Within r2SCAN + T-matrix and Boltzmann transport, interstitial Ni in 4H-SiC [P63mc] (4H polytype, neutral, averaged over directions) (remark: this method missed its lab check) is found to have a κL at 300 K with 1 × 10¹⁷ defects/cm³ of 426 W/m·K, a lattice component of the thermal conductivity at 300 K with 1 × 10¹⁸ defects per cm³ of 406 W/m·K, a phonon contribution to the thermal conductivity at 300 K with 1 × 10¹⁹ defects per cm³ of 332 W/m·K and a κ_latt(300 K) at a defect concentration of 1×10²⁰ cm⁻³ of 195 W/m·K.